Computed values

calcite-type InBO₃
functional: r2SCAN+rVV10
crystal density: 5.54 g/cm^3
E_compound − E_competing phases: -95 meV atom⁻¹
cohesive energy E_c: 5.81 eV per atom

Nb₄Ta₂Ca₅RbO₁₉ (Pmc2₁, #26)
functional: r2SCAN
crystal density: 5.35 g/cm^3
E_compound − E_competing phases: 33 meV atom⁻¹
cohesive energy E_c: 6.55 eV per atom
density of states at the Fermi energy: 0.16 per eV per atom

olivine Mg₂GeO₄
functional: r2SCAN+rVV10
crystal density: 4.09 g/cm^3
E_compound − E_competing phases: 30 meV atom⁻¹
cohesive energy E_c: 5.31 eV per atom
observed: density = 4.04 g/cm³ (olivine)

LaGeBi₂ (Pmma, #51)
functional: optB86b-vdW
crystal density: 8.65 g/cm^3
E_compound − E_competing phases: 123 meV atom⁻¹
density of states at the Fermi energy: 0.41 per eV per atom

tantalum selenide Ta₃Se₂ (I4/mmm, #139)
functional: r2SCAN+rVV10
crystal density: 12.00 g/cm^3
E_compound − E_competing phases: 37 meV atom⁻¹
cohesive energy E_c: 6.67 eV per atom
density of states at the Fermi energy: 0.35 per eV per atom

Ni₃SnBi₂ intermetallic (P6₃/mmc, #194)
functional: r2SCAN
crystal density: 9.65 g/cm^3
E_compound − E_competing phases: 79 meV atom⁻¹
cohesive energy E_c: 3.64 eV per atom
density of states at the Fermi energy: 0.45 per eV per atom

CaHfS3 (Pnma)
functional: r2SCAN+rVV10
crystal density: 4.92 g/cm^3
E_compound − E_competing phases: 29 meV atom⁻¹
cohesive energy E_c: 5.68 eV per atom

ordered Hf₂Se₀.₅S₀.₅ (P4mm, #99)
functional: r2SCAN
crystal density: 11.42 g/cm^3
E_compound − E_competing phases: 123 meV atom⁻¹
cohesive energy E_c: 6.08 eV per atom
density of states at the Fermi energy: 0.50 per eV per atom

scandium titanium nitride Sc₅Ti₃N₈ (R3̄m, #166)
functional: r2SCAN+rVV10
crystal density: 4.76 g/cm^3
E_compound − E_competing phases: 4 meV atom⁻¹
cohesive energy E_c: 6.81 eV per atom
density of states at the Fermi energy: 0.27 per eV per atom

ruthenium iridium silicide Ru₃IrSi₄ (Im3̄m, #229)
functional: r2SCAN
crystal density: 10.01 g/cm^3
cohesive energy E_c: 6.13 eV per atom
density of states at the Fermi energy: 0.497 per eV per atom

Li3PtCu5Sn3 (Cmc21)
functional: r2SCAN
crystal density: 8.05 g/cm^3
cohesive energy E_c: 3.58 eV per atom
density of states at the Fermi energy: 0.25 per eV per atom

AlPt₂Ir₂Zr₂KAs₂ (R3m, #160)
functional: r2SCAN
crystal density: 9.49 g/cm^3
cohesive energy E_c: 5.59 eV per atom
density of states at the Fermi energy: 0.294 per eV per atom

Hf6PdZn (Pm-3)
functional: r2SCAN+rVV10
crystal density: 13.17 g/cm^3
E_compound − E_competing phases: 137 meV atom⁻¹
cohesive energy E_c: 5.92 eV per atom
density of states at the Fermi energy: 1.17 per eV per atom

La7Ni16 (I-42m)
functional: r2SCAN
crystal density: 8.36 g/cm^3
E_compound − E_competing phases: -17 meV atom⁻¹
cohesive energy E_c: 4.71 eV per atom
density of states at the Fermi energy: 0.56 per eV per atom

Zn₃P₂S₈ (P4̄n2, #118)
functional: r2SCAN
crystal density: 3.06 g/cm^3
E_compound − E_competing phases: -4 meV atom⁻¹
cohesive energy E_c: 3.26 eV per atom

strontium gold zirconium oxide Sr₁₆AuZr₇O₃₂ (P1̄, #2)
functional: r2SCAN0
crystal density: 5.38 g/cm^3
E_compound − E_competing phases: 45 meV atom⁻¹

RbNaCa2Re2O10 (P4/nmm)
functional: r2SCAN
crystal density: 4.29 g/cm^3
E_compound − E_competing phases: 16 meV atom⁻¹
cohesive energy E_c: 5.42 eV per atom

Nd2Se3 (Pnma)
functional: r2SCAN
crystal density: 6.48 g/cm^3
E_compound − E_competing phases: -79 meV atom⁻¹
observed: Nd2Se3 (I-43d): density = 6.67 g/cm³

antifluorite Li₂S (Fm3̄m, #225)
functional: r2SCAN+rVV10
crystal density: 1.67 g/cm^3
E_compound − E_competing phases: -793 meV atom⁻¹
cohesive energy E_c: 3.62 eV per atom
observed: density = 1.64 g/cm³ (cubic, 298 K), cohesive energy = 250.8 kcal/mol (antifluorite)

Ti₁₅O₁₄N₇ (R3, #146)
functional: r2SCAN
crystal density: 4.23 g/cm^3
cohesive energy E_c: 6.63 eV per atom
density of states at the Fermi energy: 0.291 per eV per atom

silver niobium sulfide Ag₃NbS₄ (P4̄3m, #215)
functional: r2SCAN
crystal density: 4.08 g/cm^3
E_compound − E_competing phases: -20 meV atom⁻¹
cohesive energy E_c: 3.92 eV per atom

Hf₂TlGeTe₂ (P6₃/mmc, #194)
functional: r2SCAN+rVV10
crystal density: 9.48 g/cm^3
E_compound − E_competing phases: 7 meV atom⁻¹
cohesive energy E_c: 4.88 eV per atom
density of states at the Fermi energy: 0.26 per eV per atom

LiZr2N3 (Immm)
functional: r2SCAN
crystal density: 5.47 g/cm^3
E_compound − E_competing phases: -75 meV atom⁻¹
cohesive energy E_c: 6.25 eV per atom

Heusler GaVCo₂
functional: r2SCAN
crystal density: 8.47 g/cm^3
E_compound − E_competing phases: -101 meV atom⁻¹
cohesive energy E_c: 4.56 eV per atom
density of states at the Fermi energy: 0.28 per eV per atom